Calculated properties

| Formula | Symmetry | Case | Theory | Remark | Lowest principal value of the saddle's elastic dipole less the ground state's orientation average (positive if it expands the crystal) [eV] | Middle principal value of the saddle's elastic dipole less the ground state's orientation average (positive if it expands the crystal) [eV] | Highest principal value of the saddle's elastic dipole less the ground state's orientation average (positive if it expands the crystal) [eV] |
|---|---|---|---|---|---|---|---|
| tetragonal rutile SnO$_{2}$ | - | interstitial arsenic (As$_{i}$) diffusion, path: the lowest for long-range travel, charge +3 | DFT-PBEsol | depends on the cell's size; a rival form or path lies close; not checked against measurements | -19.6 | 8.8 | 18.4 |
| wurtzite ZnO | P6$_{3}$mc | interstitial tin (Sn$_{i}$) diffusion, path: the lowest for long-range travel within one plane, charge +2 | DFT-PBEsol | a rival form or path lies close; not checked against measurements | -4.4 | -2.8 | 1.1 |
| 3C-SiC | - | interstitial chromium (Cr$_{i}$) diffusion, path: the lowest for long-range travel, charge +1 | DFT-HSE06 | not checked against measurements | -7.0 | 11.6 | 11.6 |
| hcp Ru | - | ruthenium-vacancy-assisted migration of ruthenium-site molybdenum, path: the lowest for long-range travel | DFT-PBEsol | a rival form or path lies close; this method missed its lab check | 0.7 | 6.9 | 10.5 |
| hexagonal La2O3 | P-3m1 | H migration by the interstitial mechanism, path: the lowest for long-range travel within one plane, charge +1 | DFT-HSE06 | a rival form or path lies close; not checked against measurements | -8.0 | -4.1 | 3.7 |
| diamond (C) | - | interstitial aluminum (Al$_{i}$) diffusion, path: the lowest for long-range travel, charge +1 | DFT-r2SCAN | this method missed its lab check | -29.2 | 3.1 | 35.9 |
| bixbyite In$_{2}$O$_{3}$ | Ia-3 | interstitial lanthanum (La$_{i}$) diffusion, path: the lowest for long-range travel, charge +3 | DFT-HSE06 | not checked against measurements | 0.7 | 13.9 | 19.0 |
| β-Si$_{3}$N$_{4}$ | - | interstitial tin (Sn$_{i}$) diffusion, path: the lowest for long-range travel along one line, charge 0 | DFT-HSE06 | not checked against measurements | -1.8 | 0.0 | 0.0 |
| zinc-blende InP | F-43m | N migration by the vacancy mechanism, path: the lowest for long-range travel, on P's site, paired with a vacancy of P, charge +1 | DFT-r2SCAN | a rival form or path lies close; this method missed its lab check | -3.2 | 3.6 | 12.3 |
| HfO2 | Pca21 | Ag migration by the interstitial mechanism, path: the lowest for long-range travel along one line, charge +1 | DFT-PBEsol | a rival form or path lies close; not checked against measurements | -6.1 | 1.2 | 13.9 |
| alpha-quartz GeO$_{2}$ | - | interstitial nitrogen (N$_{i}$) diffusion, path: the lowest for long-range travel, charge -1 | DFT-HSE06 | a rival form or path lies close; not checked against measurements | -6.5 | -2.0 | 2.8 |
| zircon-type ZrSiO$_{4}$ | - | interstitial arsenic (As$_{i}$) diffusion, path: the lowest for long-range travel along one line, charge -1 | DFT-HSE06 | a rival form or path lies close; not checked against measurements | -1.4 | 2.0 | 9.3 |
| sapphire (Al$_{2}$O$_{3}$) | - | interstitial nickel (Ni$_{i}$) diffusion, path: the lowest for long-range travel, charge 0 | DFT-HSE06 | not checked against measurements | -1.6 | 8.0 | 18.6 |
| InGaZnO$_{4}$ | P2/m | interstitial bromine (Br$_{i}$) diffusion, with its cations ordered, path: the lowest for long-range travel along one line, charge +1 | DFT-PBEsol | a rival form or path lies close; not checked against measurements | -15.1 | -2.2 | 5.0 |
| face-centered cubic Rh | - | rhodium-vacancy-assisted migration of rhodium-site germanium, path: the lowest for long-range travel | RPBE | the same calculation in PBEsol missed its lab check | 0.3 | 1.5 | 10.2 |
| wurtzite AlN | P6$_{3}$mc | aluminum-vacancy-assisted migration of aluminum-site tin, path: the lowest for long-range travel within one plane, charge -2 | DFT-r2SCAN | a rival form or path lies close; not checked against measurements | -10.3 | 2.1 | 9.4 |